DFT results

Crystal, Case, Method, Remark, in-plane surface stress τ in the direction of the 7.13 Å cell vector (positive in tension) [N/m], "Surface stress ⊥ 7.13 Å cell edge (+ tensile, − compressive) [N/m]", Shear surface stress along the 7.13 Å cell edge (absolute value) [N/m]
"slab model of the tetragonal HfO2 (101) surface (P42/nmc, free-standing, 5 cation layers)", "indexed on a 3.6 × 3.6 × 5.2 Å cell, with 5 H2O taken up on each face per 45 Å² cell", r2SCAN+rVV10, not checked against measurements; it may have no barrier to the lower form; only metastable, -2.03, -1.09, 0.25